{"compound": "monoclinic HfO2", "space_group": "P21/c", "system": "La atom occupying a Hf lattice site adjacent to a S atom occupying an O lattice site, charge 0, spin 1/2, on the O site with 3 Hf at a mean 2.08 Å, about C1 symmetry, nucleus: Hf with 6 O at 2.05 to 2.20 Å and 1 S at 2.49 Å, 2.49 Å from the atom with the most spin", "method": "PBEsol on HSE06 geometries", "remark": "this charge is never the stable one; the isotropic part lacks core polarization", "isotropic ¹⁷⁷Hf hyperfine coupling a [MHz]": -9.29, "axial ¹⁷⁷Hf hyperfine coupling b (A∥ = a + 2b) [MHz]": -0.44}